Within RPBE on r2SCAN+rVV10 geometries, Ta adatom on freestanding 1H-MoS$_{2}$ (monolayer, ε = 6% biaxial tension) with one S vacancy on each side, nearest to each other (remark: the same calculation in r2SCAN+rVV10 missed its lab check) is found to have a depth of the deepest binding site below the free-atom energy (positive if bound) of 6.83 eV, an energy at the penetration transition state, referenced to the free atom of -5.37 eV, a most favourable site energy, adatom on the perfect sheet taken as zero of -1.64 eV and an energy relative to an adatom on the pristine sheet at the transition state for passing through of -0.18 eV. Within r²SCAN, the C-O pair (interstitial C and interstitial O) in Co (Fm-3m) (108-site supercell, 4.31 Å apart, sharing no host neighbours, C beside 6 Co, O beside 6 Co) (remark: not checked against measurements; r2SCAN overstates cobalt's moment) is found to have a binding energy (positive for attraction) of 0.022 eV. one Sn atom on free-standing monolayer 1T-HfSe2 with two Se vacancies, one in each face and as close as they can be was studied in r2SCAN+rVV10 (remark: this method missed its lab check; may not be converged; the empty opening is metastable), where its depth of the deepest binding site below the free-atom energy (positive if bound) equals 3.56 eV, its energy at the penetration transition state, referenced to the free atom equals -3.15 eV, its energy at the most stable site relative to bulk Sn equals -0.17 eV, its E$_{f}$ of the penetration transition state (μ_Sn = bulk Sn) equals 0.24 eV, its most favourable site energy, adatom on the perfect sheet taken as zero equals -1.62 eV and its energy relative to an adatom on the pristine sheet at the transition state for passing through equals -1.21 eV. The Al-N pair (Al on Ru's site and interstitial N) in Ru (P63/mmc) (96-site supercell, 3.36 Å apart, sharing 3 host neighbours, N beside 6 Ru) was studied in r²SCAN (remark: not checked against measurements; the interaction reaches far, so further shells and periodic images may matter), where its binding energy (positive for attraction) equals 0.197 eV. The Co-Mn pair (Co on Cu's site and Mn on Cu's site) in cubic copper (Fm$\bar{3}$m) (108-site supercell, r = 2.56 Å, lattice-site spacing 2.53 Å, 4 shared neighbours of the host, ↑↑ moments) was studied in r²SCAN (remark: this method missed its lab check on indium's pairs in Cu and Ag; a lower filling of the d orbitals may be missing), where its binding energy (positive for attraction) equals 0.046 eV. one Ta atom on free-standing pristine monolayer 1H-WSe$_{2}$, at 6% biaxial tension was studied in HSE06+rVV10 on r2SCAN+rVV10 geometries (remark: the same calculation in r2SCAN+rVV10 missed its lab check), where its depth of the deepest binding site below the free-atom energy (positive if bound) equals 7.81 eV and its energy at the penetration transition state, referenced to the free atom equals -2.34 eV. Within rev-vdW-DF2 on r2SCAN+rVV10 geometries, Pb adatom on a free-standing 1T-SnS$_{2}$ monolayer with a nearest-neighbour S divacancy across the layer, one vacancy in the top and one in the bottom face (remark: the same calculation in r2SCAN+rVV10 missed its lab check) is found to have a depth of the deepest binding site below the free-atom energy (positive if bound) of 3.46 eV, an energy at the penetration transition state, referenced to the free atom of -1.81 eV, a most favourable site energy, adatom on the perfect sheet taken as zero of -0.82 eV and an energy relative to an adatom on the pristine sheet at the transition state for passing through of 0.84 eV. The Cu-P pair (Cu on Mo's site and P on Mo's site) in Mo (Im-3m) (108-site supercell, 4.45 Å apart, on lattice sites 4.46 Å apart, sharing 2 host neighbours) was studied in RPBE on rescaled r2SCAN geometries (remark: the same calculation in r2SCAN missed its lab check on indium's pairs in Cu and Ag; may not be converged with the k-mesh), where its binding energy (positive for attraction) equals 0.005 eV. Within RPBE-D3(0) on r2SCAN+rVV10 geometries, one N atom on free-standing monolayer h-BN with a single B vacancy whose 3 rim atoms are replaced by O (remark: barely checked against measurements; a lower state that displaces an atom of the sheet isn't counted) is found to have an energy released on binding the free atom at its most stable site of 0.77 eV. The C-O pair (C off-centre on a vacant Ni site and O off-centre on a vacant Ni site) in cubic nickel monoaluminide (Pm$\bar{3}$m) (CsCl prototype, 108-site cell, d(C–O) = 2.73 Å, d(site–site) = 2.86 Å, no host neighbors in common, C coordination 1 Ni + 4 Al, O coordination 4 Al) was studied in RPBE on rescaled r2SCAN geometries (remark: not checked against measurements; the lone C has another site of nearly the same energy; may include binding to the vacancies beside the guests), where its binding energy (positive for attraction) equals 1.219 eV. one Na atom on suspended single-layer 1H-MoSe$_{2}$ with a vacancy cluster of one Mo plus its six nearest-neighbour Se atoms was studied in r2SCAN+rVV10 (remark: this method missed its lab check; the empty opening is metastable), where its depth of the deepest binding site below the free-atom energy (positive if bound) equals 3.04 eV, its energy at the penetration transition state, referenced to the free atom equals -2.68 eV, its energy at the most stable site relative to bulk Na equals -1.91 eV, its E$_{f}$ of the penetration transition state (μ_Na = bulk Na) equals -1.55 eV, its most favourable site energy, adatom on the perfect sheet taken as zero equals -1.86 eV and its energy relative to an adatom on the pristine sheet at the transition state for passing through equals -1.49 eV. Within RPBE on rescaled r2SCAN geometries, the Si-O pair (Si on Cu's site and interstitial O) in CuAl2 (I4/mcm) (θ phase structure, 96-site supercell, 3.09 Å apart, sharing 2 host neighbours, O beside 4 Al) (remark: not checked against measurements; the lone Si has another site of nearly the same energy) is found to have a binding energy (positive for attraction) of -0.004 eV. Within r²SCAN, the Ti-N pair (Ti on Al's site and interstitial N) in RuAl (Pm-3m) (CsCl type structure, 108-site supercell, 3.41 Å apart, sharing 2 host neighbours, N beside 2 Al and 4 Ru) (remark: not checked against measurements) is found to have a binding energy (positive for attraction) of -0.052 eV. Within RPBE on r2SCAN+rVV10 geometries, single V atom on freestanding pristine monolayer 1T-PtSe$_{2}$ (remark: the same calculation in r2SCAN+rVV10 missed its lab check; at its deepest site the atom has taken the place of one Pt, which it pushed off) is found to have a depth of the deepest binding site below the free-atom energy (positive if bound) of 3.97 eV.